Computed values

At the r²SCAN+rVV10 level, one CO2 molecule in non-crystalline SiO2 of normal mass density from a bond-switching simulation (at rest in the lowest-energy site of one cell, centered 3.04 Å from the nearest atom of the pristine glass, shortest contact C–O 3.04 Å) (remark: the glass is a bond-switching model) shows a harmonic wavenumber of the guest with the glass held still (highest mode) of 2400 cm-1, a harmonic wavenumber of the guest with the glass held still (2nd highest mode) of 1350 cm-1, a harmonic wavenumber of the guest with the glass held still (3rd highest mode) of 640 cm-1, a harmonic wavenumber of the guest with the glass held still (4th highest mode) of 640 cm-1, a harmonic wavenumber of the guest with the glass held still (5th highest mode) of 120 cm-1 and a harmonic wavenumber of the guest with the glass held still (6th highest mode) of 90 cm-1.
At the r²SCAN+rVV10 level, one H2O molecule in amorphous InGaZnO4 (at one cell's lowest site, centred 2.33 Å from the nearest atom of the undisturbed glass, closest contact H to O 1.48 Å, at rest) (remark: a learned potential made the glass; bonds of the glass change; for the intact gas, which may also react with the glass) shows a harmonic wavenumber of the guest with the glass held still (7th highest mode) of 430 cm-1, a harmonic wavenumber of the guest with the glass held still (8th highest mode) of 350 cm-1 and a harmonic wavenumber of the guest with the glass held still (9th highest mode) of 150 cm-1.
According to r²SCAN+rVV10, one CO molecule in Si36N22C28H54 model of a-SiCN:H at 39 at% H (saddle-point configuration, bottleneck ring of one model cell (13 Si, 10 C, 3 N), center-to-nearest-atom distance 1.81 Å in the undisturbed glass, minimum contact distance 2.27 Å (O···H)) (remark: the glass is a bond-switching model; for the intact gas, which may also react with the glass) has a harmonic wavenumber of the guest with the glass held still (highest mode) of 2160 cm-1, a harmonic wavenumber of the guest with the glass held still (2nd highest mode) of 210 cm-1, a harmonic wavenumber of the guest with the glass held still (3rd highest mode) of 210 cm-1, a harmonic wavenumber of the guest with the glass held still (4th highest mode) of 160 cm-1 and a harmonic wavenumber of the guest with the glass held still (5th highest mode) of 140 cm-1.
At the r²SCAN+rVV10 level, one He atom in carbon-bridged OSG (SiCOH) with bridging CH2:O = 1:3 (model Si32C16O48H32) (at rest in the lowest-energy site of one cell, centered 2.57 Å from the nearest atom of the pristine glass, shortest contact He–H 2.59 Å) (remark: the glass is a bond-switching model) shows a harmonic wavenumber of the guest with the glass held still (highest mode) of 140 cm-1 and a harmonic wavenumber of the guest with the glass held still (2nd highest mode) of 80 cm-1.
At the r²SCAN+rVV10 level, one CH4 molecule in OSG network (SiCOH) of composition Si30C10O55H30 with a third as many CH3 groups as silicon atoms (static structure, most stable location in one simulation box, center-to-nearest-atom distance in undisturbed glass: 3.06 Å, shortest H···H contact: 2.83 Å) (remark: the glass is a bond-switching model) shows a harmonic wavenumber of the guest with the glass held still (highest mode) of 3130 cm-1, a harmonic wavenumber of the guest with the glass held still (2nd highest mode) of 3130 cm-1, a harmonic wavenumber of the guest with the glass held still (3rd highest mode) of 3120 cm-1, a harmonic wavenumber of the guest with the glass held still (4th highest mode) of 3010 cm-1, a harmonic wavenumber of the guest with the glass held still (5th highest mode) of 1540 cm-1 and a harmonic wavenumber of the guest with the glass held still (6th highest mode) of 1540 cm-1.
According to r²SCAN+rVV10, one H2 molecule in GeS2 in the amorphous state (at rest in the lowest-energy site of one cell, centered 3.26 Å from the nearest atom of the pristine glass, shortest contact H–S 3.18 Å) (remark: a learned potential made the glass) has a harmonic wavenumber of the guest with the glass held still (highest mode) of 4350 cm-1, a harmonic wavenumber of the guest with the glass held still (2nd highest mode) of 230 cm-1, a harmonic wavenumber of the guest with the glass held still (3rd highest mode) of 220 cm-1, a harmonic wavenumber of the guest with the glass held still (4th highest mode) of 150 cm-1 and a harmonic wavenumber of the guest with the glass held still (5th highest mode) of 130 cm-1.
According to r²SCAN+rVV10, one Ar atom in amorphous SiO2 with one OH group per six Si atoms (Si36O75H6 model) (at rest in the lowest-energy site of one cell, centered 3.29 Å from the nearest atom of the pristine glass, shortest contact Ar–O 3.30 Å) (remark: the glass is a bond-switching model) has a harmonic wavenumber of the guest with the glass held still (highest mode) of 60 cm-1, a harmonic wavenumber of the guest with the glass held still (2nd highest mode) of 50 cm-1 and a harmonic wavenumber of the guest with the glass held still (3rd highest mode) of 20 cm-1.
According to r²SCAN+rVV10, one CH4 molecule in phosphosilicate glass with one P to eight Si (modelled as Si32P4O74) (at one cell's bottleneck, in a ring of 9 Si, 1 P and 10 O atoms, centred 2.23 Å from the nearest atom of the undisturbed glass, closest contact H to O 2.01 Å, at the transition state) (remark: the glass is a bond-switching model) has a harmonic wavenumber of the guest with the glass held still (13th highest mode) of 370 cm-1 and a harmonic wavenumber of the guest with the glass held still (14th highest mode) of 260 cm-1.
According to r²SCAN+rVV10, one H2O molecule in hydrogen-free silicon oxycarbide glass with 9 atomic percent carbon (simulated as Si42C10O64) (at the transition state in one cell's bottleneck window, ringed by 14 silicon, 2 carbon and 12 oxygen atoms, centered 2.95 Å from the nearest atom of the unperturbed matrix, closest approach 2.17 Å between hydrogen and oxygen) (remark: the glass is a bond-switching model; for the intact gas, which may also react with the glass) has a harmonic wavenumber of the guest with the glass held still (7th highest mode) of 120 cm-1 and a harmonic wavenumber of the guest with the glass held still (8th highest mode) of 90 cm-1.
According to r²SCAN+rVV10, one Xe atom in Si4O5N2 in the amorphous state (at the transition state in one cell's bottleneck window, ringed by 7 silicon, 2 nitrogen and 5 oxygen atoms, centered 1.6 Å from the nearest atom of the unperturbed matrix, closest approach 2.56 Å between xenon and oxygen) (remark: a learned potential made the glass) has a harmonic wavenumber of the guest with the glass held still (highest mode) of 200 cm-1 and a harmonic wavenumber of the guest with the glass held still (2nd highest mode) of 120 cm-1.
At the r²SCAN+rVV10 level, one HCl molecule in hydrogenated amorphous carbon (a-C:H) with 36% H (modelled as C96H54) (at one cell's bottleneck, in a ring of 17 C atoms, centred 1.51 Å from the nearest atom of the undisturbed glass, closest contact H to C 1.92 Å, at the transition state) (remark: the glass is a bond-switching model; for the intact gas, which may also react with the glass) shows a harmonic wavenumber of the guest with the glass held still (highest mode) of 2400 cm-1, a harmonic wavenumber of the guest with the glass held still (2nd highest mode) of 640 cm-1, a harmonic wavenumber of the guest with the glass held still (3rd highest mode) of 490 cm-1, a harmonic wavenumber of the guest with the glass held still (4th highest mode) of 290 cm-1 and a harmonic wavenumber of the guest with the glass held still (5th highest mode) of 260 cm-1.
At the r²SCAN+rVV10 level, one H2O molecule in hydrogenated amorphous silicon carbide (a-SiC:H, 42 at.% H, Si40C44H60 cell) (static structure, most stable location in one simulation box, center-to-nearest-atom distance in undisturbed glass: 2.94 Å, shortest H···H contact: 2.05 Å) (remark: the glass is a bond-switching model) shows a harmonic wavenumber of the guest with the glass held still (7th highest mode) of 70 cm-1 and a harmonic wavenumber of the guest with the glass held still (8th highest mode) of 50 cm-1.
At the r²SCAN+rVV10 level, one CH4 molecule in a-Si:H with C_H = 10 at.% (simulation cell: H12Si108) (static structure, most stable location in one simulation box, center-to-nearest-atom distance in undisturbed glass: 2.09 Å, shortest H···H contact: 2.06 Å) (remark: a learned potential made the glass) shows a harmonic wavenumber of the guest with the glass held still (13th highest mode) of 190 cm-1 and a harmonic wavenumber of the guest with the glass held still (14th highest mode) of 160 cm-1.
At the r²SCAN+rVV10 level, one H2O molecule in Si2N2O in the amorphous state (at rest in the lowest-energy site of one cell, centered 2.35 Å from the nearest atom of the pristine glass, shortest contact H–O 1.79 Å) (remark: a learned potential made the glass; for the intact gas, which may also react with the glass) shows a harmonic wavenumber of the guest with the glass held still (7th highest mode) of 310 cm-1, a harmonic wavenumber of the guest with the glass held still (8th highest mode) of 260 cm-1 and a harmonic wavenumber of the guest with the glass held still (9th highest mode) of 220 cm-1.
At the r²SCAN+rVV10 level, one N2 molecule in organosilicate glass (SiCOH) with one methyl group to each Si (modelled as Si22C22O33H66) (at one cell's lowest site, centred 2.16 Å from the nearest atom of the undisturbed glass, closest contact N to H 2.58 Å, at rest) (remark: the glass is a bond-switching model) shows a harmonic wavenumber of the guest with the glass held still (highest mode) of 2490 cm-1, a harmonic wavenumber of the guest with the glass held still (2nd highest mode) of 110 cm-1, a harmonic wavenumber of the guest with the glass held still (3rd highest mode) of 100 cm-1, a harmonic wavenumber of the guest with the glass held still (4th highest mode) of 90 cm-1, a harmonic wavenumber of the guest with the glass held still (5th highest mode) of 70 cm-1 and a harmonic wavenumber of the guest with the glass held still (6th highest mode) of 50 cm-1.
According to r²SCAN+rVV10, one CH4 molecule in organosilicate glass (SiCOH) with two methyl groups to three Si (modelled as Si27C18O45H54) (at one cell's lowest site, centred 3.05 Å from the nearest atom of the undisturbed glass, closest contact H to H 2.53 Å, at rest) (remark: the glass is a bond-switching model) has a harmonic wavenumber of the guest with the glass held still (13th highest mode) of 130 cm-1.
According to r²SCAN+rVV10, one NH3 molecule in B- and P-doped silica glass with B:P:Si = 3:2:14 (simulated as Si28B6P4O75) (at rest in the lowest-energy site of one cell, centered 2.18 Å from the nearest atom of the pristine glass, shortest contact N–B 1.67 Å) (remark: the glass is a bond-switching model) has a harmonic wavenumber of the guest with the glass held still (7th highest mode) of 840 cm-1, a harmonic wavenumber of the guest with the glass held still (8th highest mode) of 830 cm-1, a harmonic wavenumber of the guest with the glass held still (9th highest mode) of 450 cm-1, a harmonic wavenumber of the guest with the glass held still (10th highest mode) of 240 cm-1, a harmonic wavenumber of the guest with the glass held still (11th highest mode) of 220 cm-1 and a harmonic wavenumber of the guest with the glass held still (12th highest mode) of 170 cm-1.
According to r²SCAN+rVV10, one H2 molecule in amorphous Ga2O3 (at one cell's lowest site, centred 2.35 Å from the nearest atom of the undisturbed glass, closest contact H to Ga 2.37 Å, at rest) (remark: a learned potential made the glass; bonds of the glass change; for the intact gas, which may also react with the glass) has a harmonic wavenumber of the guest with the glass held still (highest mode) of 4300 cm-1, a harmonic wavenumber of the guest with the glass held still (2nd highest mode) of 690 cm-1, a harmonic wavenumber of the guest with the glass held still (3rd highest mode) of 580 cm-1, a harmonic wavenumber of the guest with the glass held still (4th highest mode) of 510 cm-1, a harmonic wavenumber of the guest with the glass held still (5th highest mode) of 380 cm-1 and a harmonic wavenumber of the guest with the glass held still (6th highest mode) of 270 cm-1.
According to r²SCAN+rVV10, one H2O molecule in amorphous SiO_x network with stoichiometry x = 1.5 (represented by Si44O66) (at rest in the lowest-energy site of one cell, centered 2.79 Å from the nearest atom of the pristine glass, shortest contact H–O 2.07 Å) (remark: the glass is a bond-switching model) has a harmonic wavenumber of the guest with the glass held still (7th highest mode) of 170 cm-1, a harmonic wavenumber of the guest with the glass held still (8th highest mode) of 100 cm-1 and a harmonic wavenumber of the guest with the glass held still (9th highest mode) of 70 cm-1.
According to r²SCAN+rVV10, one Cl2 molecule in threefold-coordinated (sp²) amorphous BN (at rest in the lowest-energy site of one cell, centered 2.63 Å from the nearest atom of the pristine glass, shortest contact Cl–N 2.25 Å) (remark: the glass is a bond-switching model; for the intact gas, which may also react with the glass) has a harmonic wavenumber of the guest with the glass held still (highest mode) of 370 cm-1, a harmonic wavenumber of the guest with the glass held still (2nd highest mode) of 230 cm-1, a harmonic wavenumber of the guest with the glass held still (3rd highest mode) of 190 cm-1, a harmonic wavenumber of the guest with the glass held still (4th highest mode) of 160 cm-1, a harmonic wavenumber of the guest with the glass held still (5th highest mode) of 150 cm-1 and a harmonic wavenumber of the guest with the glass held still (6th highest mode) of 100 cm-1.
According to r²SCAN+rVV10, one N2 molecule in HfO2 in the amorphous state (at rest in the lowest-energy site of one cell, centered 1.87 Å from the nearest atom of the pristine glass, shortest contact N–O 2.36 Å) (remark: a learned potential made the glass; bonds of the glass change; for the intact gas, which may also react with the glass) has a harmonic wavenumber of the guest with the glass held still (highest mode) of 2450 cm-1, a harmonic wavenumber of the guest with the glass held still (2nd highest mode) of 390 cm-1, a harmonic wavenumber of the guest with the glass held still (3rd highest mode) of 340 cm-1, a harmonic wavenumber of the guest with the glass held still (4th highest mode) of 270 cm-1, a harmonic wavenumber of the guest with the glass held still (5th highest mode) of 240 cm-1 and a harmonic wavenumber of the guest with the glass held still (6th highest mode) of 160 cm-1.
At the r²SCAN+rVV10 level, one Ar atom in Si3N4 in the amorphous state (at rest in the lowest-energy site of one cell, centered 2.28 Å from the nearest atom of the pristine glass, shortest contact Ar–N 2.54 Å) (remark: a learned potential made the glass) shows a harmonic wavenumber of the guest with the glass held still (highest mode) of 300 cm-1, a harmonic wavenumber of the guest with the glass held still (2nd highest mode) of 230 cm-1 and a harmonic wavenumber of the guest with the glass held still (3rd highest mode) of 170 cm-1.
At the r²SCAN+rVV10 level, one CH4 molecule in a-SiOCN containing 11 at.% H (Si40O40N18C10H14 cell) (at the transition state in one cell's bottleneck window, ringed by 7 silicon, 2 nitrogen and 5 oxygen atoms, centered 1.83 Å from the nearest atom of the unperturbed matrix, closest approach 1.96 Å between hydrogen and oxygen) (remark: the glass is a bond-switching model) shows a harmonic wavenumber of the guest with the glass held still (highest mode) of 3300 cm-1, a harmonic wavenumber of the guest with the glass held still (2nd highest mode) of 3210 cm-1, a harmonic wavenumber of the guest with the glass held still (3rd highest mode) of 3200 cm-1, a harmonic wavenumber of the guest with the glass held still (4th highest mode) of 3070 cm-1, a harmonic wavenumber of the guest with the glass held still (5th highest mode) of 1600 cm-1 and a harmonic wavenumber of the guest with the glass held still (6th highest mode) of 1570 cm-1.
At the r²SCAN+rVV10 level, one triplet O2 molecule in fluorosilicate glass (SiOF) with 7% F (modelled as Si36F8O68) (at one cell's lowest site, centred 3.02 Å from the nearest atom of the undisturbed glass, closest contact O to F 3.02 Å, at rest) (remark: the glass is a bond-switching model; the search can miss sites where the gas takes an electron or reacts) shows a harmonic wavenumber of the guest with the glass held still (highest mode) of 1630 cm-1, a harmonic wavenumber of the guest with the glass held still (2nd highest mode) of 90 cm-1, a harmonic wavenumber of the guest with the glass held still (3rd highest mode) of 80 cm-1, a harmonic wavenumber of the guest with the glass held still (4th highest mode) of 60 cm-1, a harmonic wavenumber of the guest with the glass held still (5th highest mode) of 50 cm-1 and a harmonic wavenumber of the guest with the glass held still (6th highest mode) of 40 cm-1.
According to r²SCAN+rVV10, one H2O molecule in Ta2O5 in the amorphous state (saddle-point configuration at one amorphous cell's Ta5O5 ring bottleneck, nearest atom 1.7 Å from the center in the gas-free matrix, minimum penetrant–matrix distance H–O 1.77 Å) (remark: a learned potential made the glass; for the intact gas, which may also react with the glass; a lower path may be missing) has a harmonic wavenumber of the guest with the glass held still (highest mode) of 3560 cm-1, a harmonic wavenumber of the guest with the glass held still (2nd highest mode) of 3370 cm-1, a harmonic wavenumber of the guest with the glass held still (3rd highest mode) of 1520 cm-1, a harmonic wavenumber of the guest with the glass held still (4th highest mode) of 920 cm-1, a harmonic wavenumber of the guest with the glass held still (5th highest mode) of 710 cm-1 and a harmonic wavenumber of the guest with the glass held still (6th highest mode) of 510 cm-1.
At the r²SCAN+rVV10 level, one H2O molecule in amorphous Y2O3 (at one cell's lowest site, centred 2.21 Å from the nearest atom of the undisturbed glass, closest contact H to O 1.43 Å, at rest) (remark: a learned potential made the glass; for the intact gas, which may also react with the glass) shows a harmonic wavenumber of the guest with the glass held still (highest mode) of 2730 cm-1, a harmonic wavenumber of the guest with the glass held still (2nd highest mode) of 1910 cm-1, a harmonic wavenumber of the guest with the glass held still (3rd highest mode) of 1690 cm-1, a harmonic wavenumber of the guest with the glass held still (4th highest mode) of 1100 cm-1, a harmonic wavenumber of the guest with the glass held still (5th highest mode) of 1080 cm-1 and a harmonic wavenumber of the guest with the glass held still (6th highest mode) of 970 cm-1.